formula, space group, case, method, remark, result
SiC, F-43m, "interstitial He at the intrinsic stacking fault on (111), charge 0", r²SCAN (VASP), not checked against measurements, segregation energy at the lowest-energy site in the fault (negative = bound) -0.577 eV
Ti-site-substituted CaTiO3 in the perovskite structure (7 Hf per 8 f.u.), -, "single stress-free SQS, space group P-1, pseudocubic axes a ≤ b ≤ c, single-domain response at 0 K and constant strain", DFT-PBEsol, the same calculation in r2SCAN+rVV10 missed its lab check; r2SCAN+rVV10 overestimates undoped CaTiO3's permittivity, lowest principal value of the static dielectric constant κ 37.9; intermediate principal static dielectric constant 39.3; largest eigenvalue of the static dielectric tensor 59.8
low-density non-crystalline InGaZnO4 (mass density 5.53 g/cm³), -, "In atom (neighbours O at 2.08, 2.09, 2.10, 2.11 and 2.23 Å; nearest metal Zn at 3.12 Å; 4.37 Å from the defect) at an O vacancy holding one H (charge 0; as H on metal; the missing O was bonded to 3 In and 1 Ga; nearest metals Ga at 1.9 Å, In at 2.6 Å, In at 2.6 Å, In at 3.2 Å and Ga at 3.2 Å)", DFT (r2SCAN), a learned potential made the glass; this form is never the stable one in HSE06, local s spin magnetization inside the PAW sphere 0.001 electrons; spin-up minus spin-down p occupancy of the atom's PAW sphere 0.001 electrons; atomic d spin population ρ_d within the PAW radius 0.001 electrons
uncovered (111) face of rhodium, -, "Cl atom (in Cl2Si; bonded to Si) of reacted SiH2Cl2 (split into Cl2Si (on Rh) and 2 × H (on Rh)), adsorbed at a surface density of 1.01 × 10¹⁴ per cm²", r²SCAN ΔSCF on r²SCAN+rVV10 geometries, not checked against measurements; other products may be lower, "Cl 2p3/2 BE shift (after adding the work function of the surface without adsorbates, reference: Cl attached to Si in SiH2Cl2 vapor) -2.35 eV; Cl 2p3/2 initial-state shift vs. Si-bound Cl in SiH2Cl2(g), adsorbate-free surface work function added 0.17 eV; final-state contribution to the Cl 2p3/2 core-level shift relative to Cl bonded to Si in gas-phase SiH2Cl2, with the work function of the adsorbate-free surface added -2.52 eV"
2H-molybdenum(IV) selenide, No. 194, Re-for-Mo substitution (ReMo), r²SCAN+rVV10 with HSE06 band edges, -, maximum stable charge state 1 e
Σ11 (113)[1-10] symmetric tilt grain boundary of CaF2-structured CoSi2 with substitutional Al on Co sites, -, solute coverage 1.07 atoms/nm², PBEsol + Landauer transport, the same calculation in r2SCAN missed its lab check on pure metals' clean boundaries; may not be converged, Δγ_GB (specific resistance change from the clean GB) 0.31 fΩ m²; resistance-area product 2.18 fΩ m²; mean electron reflectivity 63.9 %; Landauer conductance per unit cross-sectional area 0.2925 ×10¹⁵ S/m²
ordered Sc0.125Al0.875N, No. 8, "Cr-for-Al substitution (CrAl), chemically ordered alloy, 2a site, 4 N neighbors, mean bond length 1.91 Å", DD-RSH-CAM, a charge may not be stable; this method missed its lab check, maximum stable charge state 2 e
As substituting for Si at the Σ13 (510)[001] symmetric tilt grain boundary in diamond-cubic Si, -, "substituting on the most open Si site, charge +1, one solute atom per 1.51 nm²", DFT (r2SCAN), not checked against measurements; no finite-size charge correction, segregation energy from substitutional solution in bulk silicon (negative when the solute is bound) 0.02 eV
gas-phase reaction Fe(nacnac)2 → Fe(nacnac) + nacnac, -, "nacnac: N,N'-dimethyl-2,4-pentanediiminato", ωB97M(2)//PBE0-D3(BJ), not checked against measurements; a ground state's spin is unsure, bond dissociation enthalpy at 298 K 436.9 kJ/mol
the reaction Ru(acac)2(CO)2* → Ru(acac)(CO)2* + acac* on Ru(10-15), -, acac: acetylacetonate, harmonic transition-state theory on rev-vdW-DF2, this method missed its lab check on barriers; DFT didn't follow the whole path, "200 °C forward rate constant, log10(k/s⁻¹) 12.2; 300 °C forward rate constant, log10(k/s⁻¹) 12.2; 400 °C forward rate constant, log10(k/s⁻¹) 12.3; log10 of the reverse rate constant in s⁻¹ at 300 °C, per site at unit coverages -14.5; log10 of the probability of reaction per surface impingement from the gas at 300 °C 0.0"
uncovered (110) face of molybdenum, -, "surface Mo atom (bonded to H and 10 Mo, and to C and Ga of the adsorbate; 0.2 Å above the adsorbate-free surface's top heavy atom) beside reacted GaEt3 (split into C4H10Ga (on Mo) and C2H5 (on Mo)), adsorbed at a surface density of 0.89 × 10¹⁴ per cm²", PBEsol ΔSCF on r²SCAN+rVV10 geometries, "its lab check passed, but had no case like this; other products may be lower", "Mo 3d5/2 binding energy (referenced to the Fermi level, calibrated to one measured line) 227.96 eV; Mo 3d5/2 chemical shift referenced to the substrate's own Mo 3d5/2 line 0.06 eV"
rocksalt-structured Al0.75Sc0.25N with substitutional Ga at a cation fraction of 25%, -, "σ = 0, single SQS configuration, Al24Sc12Ga12N48", r²SCAN+rVV10, -, average Bader charge of Al 2.53 e; average Bader charge of Sc 1.91 e; average Bader charge of Ga 1.73 e; average Bader charge of N -2.17 e
beta-Si3N4, P63/m, "C on Si's site, charge -3, spin 1/2, about C1 symmetry, nucleus: C with 2 N at 1.45 Å and 1 Si at 1.94 Å, part of the defect and with the most spin", r²SCAN on HSE06 geometries, this charge is never the stable one, ∫(ρ↑ − ρ↓) dV over the atom's Voronoi cell 0.694 electrons
MeSH adsorbed on bare W(110), -, 0.88 intact molecules per nm², rev-vdW-DF2, "the same calculation in r2SCAN+rVV10 missed its lab check; at best metastable, as a reacted form is lower in r2SCAN+rVV10", "adsorption energy, negative when adsorption is favourable -1.66 eV"
gas-phase reaction Al(CH3CH(CH2)CH3)3 → Al(CH3CH(CH2)CH3)2(CH3) + CH3CHCH2, -, -, ωB97M(2)//PBE0-D3(BJ), the same calculation in ωB97M-V missed its lab check on main-group barriers, ΔH‡ at 298 K for one step 157.6 kJ/mol
substitutional Cu on one Si site 3.2 Å below the Si-terminated Mo3Si(110) surface, -, -, BEEF-vdW on rescaled rev-vdW-DF2 geometries, the same calculation in rev-vdW-DF2 missed its lab check on pure metals, substitution energy of Cu for Si relative to bulk Cu and bulk Si 1.49 eV
polar orthorhombic (Pca21) HfO2 with Mg on 3.12% of the cation sites and compensating vacancies on 1.56% of the O sites, -, "(001) film at +3% biaxial strain, one quasi-random Hf31MgO63 cell", r²SCAN+rVV10, not checked against measurements, a-axis lattice constant 5.379 Å; b 5.166 Å; unit-cell parameter c 4.978 Å
"ZnEt2 adsorbed on Ge(100)-(2×1), with one H on each dimer atom", -, 0.78 intact molecules per nm², r²SCAN+rVV10, "at best metastable, as a reacted form is lower in r2SCAN+rVV10", distortion energy of the surface on adsorption 0.01 eV; adsorbate deformation energy 0.01 eV; adsorbate-surface interaction energy E_int at the adsorbed geometry -0.60 eV; nonlocal correlation contribution to the adsorption energy (dispersion) -0.37 eV
amorphous SiO2 with 4.1 Si-CH3 per nm², -, "C atom (in a molecule with no bond to the surface; bonded to 3 H and C; one of 4 alike) of intact adsorbed SiH2(NEt2)2, coverage 0.69 per nm²", r²SCAN on r²SCAN+rVV10 geometries, "one small patch, and a learned potential made the glass", atoms-in-molecules (AIM) charge on C in the ground state 0.12 e; Bader charge of C with the core hole (hole charge included) -1.07 e; Bader electron gain ΔN of the adsorbate in response to core ionization (overestimates the transferred charge) 0.05; peak-to-peak variation of the initial-state carbon 1s shift among like atoms 0.34 eV
gaseous Si(vinyl)F2⁻, -, "singlet, anion of: difluoro(vinyl)silicon", ωB97X-D3(BJ), -, zero point energy (ZPE) 1.262 eV; lowest harmonic vibrational wavenumber 48 cm^-1; largest harmonic wavenumber 3156 cm^-1
vacuum-separated HfO2 (100) slab containing 6 cation planes and constructed from the non-centrosymmetric orthorhombic structure (space group Pca2_1), -, "polarization along c, chlorine substituted for oxygen 2:1 on both surfaces, 1 O replaced per surface per 25 Å² cell", HSE06 on r²SCAN+rVV10 geometries, not checked against measurements; the k-mesh can miss a band edge, ionisation energy (mean of both faces) 8.91 eV; average electron affinity (EA) of the top and bottom surfaces 3.70 eV; calculated band gap (counting any surface states) 5.21 eV
tungsten silicide, No. 139, "free-standing (110) nanofilm (thickness 0.45 nm), number of atomic layers: 2, T: 300 K, transport axis: [1-10]", PBEsol on rescaled r²SCAN geometries, not checked against measurements, "ballistic conductance normalised to width 4.58 G₀/nm; specific ballistic conductance G_b/A 0.782 ×10¹⁵ S/m²; Sharvin conductance per unit area relative to the bulk value 5.68; bulk-normalized conductivity (CRTA, same τ as bulk) 2.58"
amorphous In-Ga-Zn-O (In:Ga:Zn = 1:1:2), -, "O atom (bonded to 1 In, 1 Ga and 2 Zn; 3.95 Å from the defect) at interstitial H (charge -1; as a hydroxyl; nearest metals In at 2.5 Å, In at 2.6 Å, Zn at 2.6 Å, Zn at 2.8 Å and In at 2.9 Å)", DFT (r2SCAN), "such values missed their lab check; a learned potential made the glass; metals trap two of the electrons, and in HSE06 such forms are almost never as stable as charge +1", ¹⁷O quadrupolar coupling constant C_Q 2.77 MHz; asymmetry η_Q of the quadrupole coupling tensor 0.67
the gas-phase reaction Al(CH3CH(CH2)CH3)2Cp → AlCp + CH3CH(CH3)CH2CH2CH(CH3)CH3, -, -, r²SCAN+rVV10//PBE0-D3(BJ), not checked against measurements, ΔH_r(T = 298 K) 45.6 kJ/mol